Calculated properties

With r2SCAN+D4, we obtain for 36H-SiC (space group P3m1) (+4.5% uniaxial strain along [0001], other dimensions held) a CBM effective mass of 0.57 m_e. Measurements on unstrained SiC (α, P63mc) find an electron mass of 0.6 m_e (averaged effective mass). With TASK, we obtain for Na5BiO5 (space group C2/m) a CBM effective mass of 0.67 m_e. With DFT (r2SCAN), we obtain for ZnMgSe2 (space group P1) a CBM effective mass of 0.17 m_e. Calculations on C6H6BrN (space group P2_1/m) with MS1 (remark: doubtful) yield a CBM effective mass of 4.27 m_e. Calculations on ScPS2Se2 (space group P1) with hybrid DFT (HSE06) yield a CBM effective mass of 0.94 m_e. With DFT (LDA), we obtain for Ga4SeS3 (space group Cm) a CBM effective mass of 0.15 m_e. With WC, we obtain for perovskite KZnF3 ((110) in-plane biaxial strain of +2.4%, no out-of-plane cell relaxation) a CBM effective mass of 0.44 m_e. Calculations on Cd2Pb4I11Br (space group Pm) with vdW-DF-C09 yield a CBM effective mass of 0.68 m_e. Calculations on K3SeO4F (space group P-43m) with TASK yield a CBM effective mass of 1.44 m_e. With DFT (PBEsol), we obtain for CaB4O7 (space group Cmcm) a CBM effective mass of 0.73 m_e. With optB88-vdW, we obtain for CsB3S5 (space group P1) a CBM effective mass of 1.18 m_e. Calculations on MgAl2SiO6 (space group R-3) with r2SCAN+rVV10 yield a CBM effective mass of 0.40 m_e.